{"compound": "α-alumina", "space_group": "R-3c", "system": "interstitial Ta atom, charge +2, spin 1/2, about Ci symmetry, nucleus: Al with 6 O at 1.77 to 2.22 Å, 2.33 Å from the atom with the most spin, mean of 2 alike", "method": "DFT-HSE06", "remark": "this charge is never the stable one; the isotropic part lacks core polarization", "isotropic component of the aluminum-27 hyperfine interaction [MHz]": -25.8, "²⁷Al dipolar hyperfine coupling b (A_∥ = a_iso + 2b) [MHz]": -0.69}
{"compound": "aluminum nitride", "system": "Ga replacing Al next to Li replacing Al, charge 0, spin 1, about Cs symmetry, nucleus: Al with 4 N at 1.87 to 1.91 Å, 4.62 Å from the atom with the most spin, mean of 2 alike", "method": "DFT-HSE06", "remark": "the isotropic part lacks core polarization", "isotropic component of the aluminum-27 hyperfine interaction [MHz]": -13.3, "²⁷Al dipolar hyperfine coupling b (A_∥ = a_iso + 2b) [MHz]": 0.56}